Calculated properties

## monoclinic hafnium oxide in P2₁/c, W interstitial defect (Wᵢ), total spin moment of 1 μB in the -1 charge state and 0 μB in the -2 charge state
HSE06 results
remark: the host also self-traps holes; such energies were too low in their lab check
vertical emission energy for radiative hole capture at charge state -2: 4.31 eV

## ζ-niobium pentoxide, As substituting for O (As_O), Wyckoff position 8f, coordinated by 2 Nb at 1.94 Å on average
HSE06 results
remark: a lower state may be missing; an unsure finite-size correction; the host's gap is unsure; not checked against measurements
E(7+/5+) - E_VBM: 2.04 eV
E_CBM - E(7+/5+): 2.04 eV

## a-SiO₂ (4.1 OH/nm²), band of the bend of OH bonded to Si (mixed with the antisymmetric Si-O stretch of OH bonded to Si; the 3rd highest in wavenumber of 3 such; one mode per cell) at the reacting site before the step O-H* + (O)2Hf(C5H5)(NMe2)* → (O)3Hf(C5H5)* + HNMe2 (earlier: HfCp(NMe2)3 binds at O-H and loses NMe2 as HNMe2, then the grafted group loses NMe2 as HNMe2 to another O-H), cell covering 1.5 square nanometres
rev-vdW-DF2 results
remark: such values missed their lab check in r2SCAN+rVV10; one small patch, and a learned potential made the glass
harmonic normal-mode frequency: 869 cm⁻¹

## V_Ga near the Al₂SiO₅/(0001)-oriented GaN interface, 1.5 Å into the GaN from interface 2 (N-face (000-1) GaN against Al₂SiO₅), site bonded to 4 N
TASK results
remark: one site in one model; the same calculation in HSE06 missed its lab check
U_eff = E(q+1) + E(q−1) − 2E(q) at q = -1: 0.64 eV

## amorphous InZnO_x (In/Zn = 1/1), In atom (bonded to 5 O; 3.96 Å from the defect) at an O vacancy with one H 2.3 Å away (charge -1; as H on metal; the missing O was bonded to 1 In and 3 Zn; the metals nearest to the vacant site are In at 1.9 Å, Zn at 2.0 Å, Zn at 2.2 Å, Zn at 2.2 Å and In at 3.0 Å)
r2SCAN results
remark: such values missed their lab check, which had only other elements; a learned potential made the glass; it may ionize in a larger cell; metals trap two of the electrons, and in HSE06 such forms are almost never as stable as charge +1
¹¹⁵In nuclear quadrupole coupling constant (C_Q): -162 MHz
quadrupole asymmetry parameter η: 0.37

## tantalum disilicide in P6₂22, Nb diffusing interstitially
RPBE on r²SCAN geometries results
remark: not checked against measurements
energy barrier for migration parallel to [001]: 0.91 eV
migration barrier in all three dimensions: 1.04 eV
highest saddle-point energy along the Nb diffusion path relative to bulk Nb: 6.05 eV

## amorphous Ga-Zn oxide (Ga:Zn = 5:1), Ga atom (bonded to 4 O; 3.04 Å from the defect) (the lower in shift of 2 such) at an O vacancy holding two H (charge 0; as two H on metals; the missing O was bonded to 3 Ga; nearest metals Ga at 1.8 Å, Ga at 2.1 Å, Ga at 2.2 Å, Ga at 3.1 Å and Zn at 3.4 Å)
r2SCAN results
remark: not checked against measurements; a learned potential made the glass; with the core hole its sign may differ
Ga 1s XPS binding energy shift (initial-state approximation) referenced to the mean of all Ga sites in the defect-free film: -0.28 eV
ΔEB(Ga 1s, initial state) with respect to the same site in the defect-free cell: 0.04 eV

## polar orthorhombic ZrO₂ (space group Pca2_1) with 6.25% of the cations replaced by Sr and 6.25% by W, mechanically free, single Zr₂₈Sr₂W₂O₆₄ SQS, monodomain, long axis as 1, polarization as 3, sign of P taken from the fluorite reference
LDA results
remark: not checked against measurements
clamped-film piezoelectric coefficient d33,f along c: -6.08 pm/V

## reduced-density amorphous InGaZnO₄ (ρ = 5.24 g cm⁻³), Zn atom (bonded to 4 O; 3.79 Å from the defect) at an O vacancy with one H 3.7 Å away (charge -1; as H on metal; the missing O was bonded to 1 In and 2 Zn; the metals nearest to the vacant site are In at 1.7 Å, Zn at 1.8 Å, Zn at 1.9 Å, Zn at 2.5 Å and Zn at 3.2 Å)
LAK on r²SCAN geometries results
remark: such values missed their lab check; a learned potential made the glass; metals trap two of the electrons, and in HSE06 such forms are almost never as stable as charge +1
⁶⁷Zn NQCC (C_Q): -28.6 MHz

## hydroxylated (0001) surface of wurtzite ZnO with 5.6 bridging OH groups per nm², Sn atom (in I3Sn; bonded to 3 I, and to 2 O of the surface) of the adsorbed product of the step O-H* + SnI4 → O-SnI3* + HI, adsorbed at a surface density of 0.92 × 10¹⁴ per cm²
PBEsol ΔSCF on r²SCAN+rVV10 geometries results
remark: its lab check passed, but had no case like this; the slab has an unscreened polarization field; the slab's own field lowers the top's lines by roughly 0.2 eV against the substrate's; its calibration, in a metal, may not carry over; the product may have lower forms; less sure, as electrons probably drifted into a level that the hole pulls down
Sn 3d5/2 core-level binding energy (CLBE, from the surface's pre-adsorption vacuum level, aligned to one measured peak): 490.13 eV

## O₃ on chlorinated α-phase Al₂O₃(0001), terminal Cl density 5.1 nm⁻², bridging OH density 5.1 nm⁻², intact molecule, surface coverage 0.73 nm^-2
r²SCAN+rVV10 results
net charge of the adsorbed species by Bader partitioning: -0.06 e
vacuum-level change caused by the adsorbate: -0.28 eV

## pristine Mo(110), band of the Mo-C stretch of C bonded to three Mo, O and W (the lower in wavenumber of 2 such; one mode per cell) at the reacting site after the step W(CO)6 → W(CO)5* + CO*, cell covering 1.1 square nanometres
r²SCAN+rVV10 results
remark: the product may have lower forms
average interatomic distance in the bonds that stretch: 2.279 Å
bond-parallel Cartesian force constant k∥ between the two bonded atoms: 3.6 eV/Å²
proportion of the band due to the named motion: 33 %

## subsurface interstitial B under the Al-terminated NiAl(100) surface, 1.5 B atoms/nm², most stable site 2.15 to 4.3 Å deep
RPBE on rescaled rev-vdW-DF2 geometries results
remark: the same calculation in rev-vdW-DF2 missed its lab check on pure metals; the clean slab may be magnetic; run without spin, though it may be magnetic
boron absorption energy (gas reference: BH₃ minus 3/2 H₂, negative for exothermic uptake): 1.51 eV

## wurtzite CdS, space group P6₃mc (No. 186), doped with In at 2.78% of the Cd sites (5.5×10^20 cm^-3), periodic impurity array (q = 0), undoped r2SCAN+rVV10 latt. params., w/o SOC
r2SCAN results
remark: not checked against measurements
electron–dopant scattering potential (rms matrix element × cell volume) for states 0.47 Å⁻¹ apart and 0.85 eV from the band edge: 180 eV Å³

## the reaction SiH3CH3* → SiH2CH3* + H* on Si-terminated NbSi2(10-12) precovered with 3.9 N(CH3)2 per nm², 1.53 nm² cell
rev-vdW-DF2 results
remark: this method missed its lab check on clean surfaces' barriers; the layer rearranges into a higher form than its reference, and a lower one may exist; any barrier to entering the layer is left out
transition-state energy referenced to the vapor-phase reactant: -0.06 eV

## monoclinic gallium oxide, W substituting for Ga (W_Ga), charge +1, spin 1, on the Ga site with 6 O at a mean 2.00 Å, about C1 symmetry, nucleus: Ga with 4 O at 1.82 to 1.87 Å, 3.36 Å from the atom with the most spin
PBEsol on HSE06 geometries results
⁶⁹Ga quadrupole coupling constant: 19.1 MHz
Voronoi atomic spin population ρ: 0.008 electrons

## breakdown of Al(C₂H₅)₂F already adsorbed on Al/Ru-terminated RuAl(110) into Al(C₂H₅)F* and C₂H₅*
rev-vdW-DF2 results
remark: this method puts whole depositions too far uphill
reaction energy for separately adsorbed reactants and products: -0.32 eV

## TiSi2 in Fddd, free-standing 1.24 nm thick (010) film, with a the shortest axis and c the longest, 18 atomic layers, both faces Si-terminated and cut 0.72 Å above the next Ti layer, with 4.9 F atoms/nm² adsorbed in an ordered layer on the top face
PBEsol on rescaled r²SCAN geometries results
remark: this method missed its lab check on elements' work functions
WF (avg. of top and bottom faces): 5.11 eV

## gas-phase complex formed between ZrCl₄ and (CH₃)₃CNH₂ before protolysis releases HCl and leaves Zr((CH₃)₃CNH)Cl₃, multiplicity = 1
PBE0-D3(BJ)//ωB97X-D3(BJ) results
remark: not checked against measurements
enthalpy at 298 K with respect to the infinitely separated reactants: -95.3 kJ mol⁻¹

## CuInP₂S₆-type monolayer of CuGaP₂S₆, with the ferroelectric distortion removed, ferroelectric-phase lattice kept
HSE06 on r²SCAN+rVV10 geometries results
remark: not checked against measurements
relative energy with respect to the polar structure: 210.92 meV per 10-atom cell

## S diffusing outward at the Ti(0001) surface, 1.9 S nm⁻², initial state: lowest-energy site 2.15–4.3 Å deep, final state: lowest-energy site ≤ 2.15 Å deep
RPBE on rescaled rev-vdW-DF2 geometries results
remark: not checked against measurements; magnetic, but relaxed without spin
overall energy barrier without zero-point correction: 1.68 eV

## a (110) superlattice of perovskite SrTiO3 and SrHfO3, 1 and 3 cation planes in turn, stress-free, space group P21, pseudocubic axes a ≤ b
r²SCAN+rVV10 results
remark: not checked against measurements
lattice constant a: 4.028 Å
b: 4.029 Å
unit-cell dimension c: 4.059 Å
cell volume divided by the number of formula units: 65.88 Å3
average inter-octahedral bond angle at the shared anions: 159.9 °
greatest deviation of any interaxial angle from 90°: 0.1 °

## an intermediate of the gas-phase oxidative addition W(CO)5 + PH3 → WH(PH2)(CO)5, singlet, with both the old and the new bonds
ωB97X-D3(BJ) results
entropy difference ΔS vs. free reactants (298 K, 1 bar): -131.2 J/(mol K)
q_Hirshfeld (first reactant fragment): -0.08 e

## gas-phase Si₂H₆ activation by Pt(CH₃)₂(CO)₂ through oxidative addition to yield Pt(SiH₃)₂(CH₃)₂(CO)₂
r²SCAN-D4//ωB97X-D3(BJ) results
remark: the same calculation in ωB97M-V missed its lab check on transition metals' reaction enthalpies
molar reaction enthalpy ΔrH at T = 298 K: -9.7 kJ mol⁻¹

## cleavage of the Si–O bond by HF in water for the Si(OH)₂F-OSiH₃ cluster model of SiO₂, 2 additional explicit water molecules, 1 M etchant, associative mechanism
DLPNO-CCSD(T)/CBS//B3LYP-D4 plus ωB97M-V/SMD solvation results
remark: this method missed its lab check
G(product complex) − G(separated reactants) at 25 °C: 13.6 kJ mol⁻¹

## amorphous InGaO_x (In/Ga = 1/1), Ga atom (bonded to 4 O; 3.51 Å from the defect) at an O vacancy with one H 2.4 Å away (charge -1; as H on metal; the missing O was bonded to 1 In and 2 Ga; the metals nearest to the vacant site are Ga at 1.3 Å, In at 1.9 Å, Ga at 2.2 Å, Ga at 3.6 Å and In at 3.6 Å)
r2SCAN results
remark: not checked against measurements; a learned potential made the glass; metals trap two of the electrons, and in HSE06 such forms are almost never as stable as charge +1; without the cell's charged background, about 0.2 eV higher per unit of positive charge; with the core hole its sign may differ
Ga 1s XPS binding energy shift (initial-state approximation) referenced to the mean of all Ga sites in the defect-free film: 0.17 eV
ΔEB(Ga 1s, initial state) with respect to the same site in the defect-free cell: 0.19 eV

## S in place of one Ni atom 1.6 Å below the Ni/Si-terminated NiSi(010) surface, axes b < a < c
RPBE on rescaled rev-vdW-DF2 geometries results
remark: the same calculation in rev-vdW-DF2 missed its lab check on pure metals; metastable, as the impurity lies over 1 eV lower away from the site
S-for-Ni replacement energy (reservoirs: gaseous H₂S minus H₂, ferromagnetic bulk Ni): 2.97 eV
E_seg (vs. equivalent site 5.0 Å deep, negative when this site is preferred): -0.65 eV

## amorphous In-Ga-Zn-O (In:Ga:Zn = 4:2:3), Zn atom (bonded to 5 O; 3.72 Å from the defect) at an O vacancy (charge 0; the missing O was bonded to 2 In and 1 Zn; nearest metals In at 1.8 Å, Zn at 2.0 Å, In at 2.1 Å, In at 3.5 Å and Ga at 3.5 Å)
HSE06 on r²SCAN geometries results
remark: such values missed their lab check; a learned potential made the glass
⁶⁷Zn NQCC (C_Q): 21.5 MHz

## 4H-silicon carbide in P6₃mc, vacancy–Al defect pair (V_C–Al_Si), C_h–Si_k site pair, total magnetization 1 μ_B (q = 0) and 0 μ_B (q = -1)
HISS results
remark: the spin is unsure
offset ΔQ of the potential energy curve minima for charge states 0 and -1: 1.79 amu^½ Å
maximum atomic displacement between charge states 0 and -1: 0.17 Å

## reaction Ru(CH2CHCHCH2)(PhEt)* + O* → Ru(PhEt)* + CH2CHCHCH2O* on Ru(0001) precovered with 5.0 O per nm², 1.59 nm² cell, PhEt: ethylbenzene
r²SCAN+rVV10//rev-vdW-DF2 results
remark: the same calculation in rev-vdW-DF2 missed its lab check on clean surfaces' barriers; the barrier may be far too high, as the path may not begin at the reactant's lowest pose; the clean surface was searched harder than the layer; only an estimate, as no saddle converged; the clean surface's cell may differ in width; the clean surface's value is doubtful; it binds differently on the clean surface
transition-state destabilization relative to the clean surface, both energies referenced to the gas (positive = less stable): 1.54 eV

## gaseous BF3, name: boron trifluoride
binary-encounter-Bethe (BEB) theory on G0W0 levels//ωB97X-D3(BJ) results
remark: not checked against measurements
electron energy at the ionization cross section maximum: 120 eV

## rhombohedral bismuth selenide, Na interstitial defect (Naᵢ), optimal growth conditions for doping, Na at -1.97 eV on a chemical-potential scale where the pure element is 0
r²SCAN+rVV10 with HSE06 band edges + a hydrogenic model with r²SCAN's band mass results
remark: a lower state may be missing; not checked against measurements
formation energy at the VBM for charge state 0: 0.65 eV